* HCOOH* → HCO* + OH* on the Rh(211) surface with 1.7 (Cp) nm⁻² preadsorbed, surface cell area 1.78 nm²: harmonic transition-state theory on optB88-vdW//rev-vdW-DF2 (remark: the same calculation in rev-vdW-DF2 missed its lab check on clean surfaces' barriers; the search may have missed a lower arrangement of the layer) log10 of the forward rate coefficient in s⁻¹ at 200 °C 5.9, log10 of the forward rate coefficient in s⁻¹ at 300 °C 7.0, log10 of the forward rate coefficient in s⁻¹ at 400 °C 7.7, lg(k_rev/s⁻¹) at 300 °C, site-normalised, unit coverages 1.8
* cyclo[C(CH2CH3)(O)CHCCHCH]* → cyclo[C(CH2CH3)(O)CHCCCH]* + H* on Ir(100): harmonic transition-state theory on RPBE//rev-vdW-DF2 log10 of the forward rate coefficient in s⁻¹ at 200 °C 8.9, log10 of the forward rate coefficient in s⁻¹ at 300 °C 9.7, log10 of the forward rate coefficient in s⁻¹ at 400 °C 10.2, lg(k_rev/s⁻¹) at 300 °C, site-normalised, unit coverages 8.1